First-principles data

| formula | case | functional | remark | log10 of the molecular desorption rate constant in s⁻¹ at 150 °C | log10 of the molecular desorption rate constant in s⁻¹ at 250 °C | log10 of the molecular desorption rate constant in s⁻¹ at 350 °C |
|---|---|---|---|---|---|---|
| clean (111) facet of Cu | tetrakis(tert-butoxo)hafnium adsorbed on a full inhibitor layer of butanethiol (bound by BuSH → C4H9S* + ½ H2; 6.1 per nm²), less one molecule per cell,, 1.48 nm² cell | transition-state theory on optB88-vdW//r2SCAN+rVV10 | not checked against measurements; with estimated vibrations | 7.5 | 10.1 | 11.8 |